| Compound | System | Method | Remark | Result |
|---|---|---|---|---|
| amorphous SiO2 with 4.1 Si-CH3 per nm² | etch step (*O)3Si(CH3) + HF(g) + HF(g) → (*O)2SiF(CH3) + *OH + HF(g) (HF breaking the Si-O back bond, with a second HF as the proton's relay), at the Si that starts bonded to O at 1.62, O at 1.64, O at 1.67 and C at 1.85 Å, whose 1.62 Å bond breaks, 1.45 nm² cell | r2SCAN+rVV10 | may include the release of crowding strain; one patch of a glass that a learned potential made; one site of one small amorphous model | length of the new Si-F bond in the product 1.59 Å; length of the new O-H bond in the product 0.96 Å |
| (0001) face of beta-Si3N4 carrying 6.0 NH2 and 6.0 NH groups per square nanometer | etch step (*N)2(*NH)SiF + HF(g) → (*N)2SiF2···*NH2 (HF adding across the Si-N back bond (to *NH); biaxially strained by +4%), cell area 1.62 nm² | r2SCAN+rVV10 | - | length of the new Si-F bond in the product 1.71 Å; length of the new N-H bond in the product 1.03 Å |
| Si(100)-(2×1):F with one F per dimer atom | etch step (*Si)2(*SiF)SiF + HF(g) → (*Si)2SiF2 + *SiHF (HF breaking the Si-Si dimer bond; doped with As; As in place of a subsurface Si, two bonds from the site), cell area 1.18 nm² | r2SCAN+rVV10 | a state is metallic, and so sensitive to the k-mesh; for very heavy doping, and the dopant's effect is uncertain by about 0.1 eV | length of the new Si-F bond in the product 1.59 Å; length of the new Si-H bond in the product 1.47 Å |
| 4H-SiC(0001) surface with each topmost Si atom capped by one OH | etch step (*C)3Si(OH) + HF(g) → (*C)2SiF(OH) + *CH (HF breaking the Si-C back bond), cell area 0.98 nm² | r2SCAN+rVV10 | on the hexagonally stacked one of this polytype's two terraces | length of the new Si-F bond in the product 1.60 Å; length of the new C-H bond in the product 1.08 Å |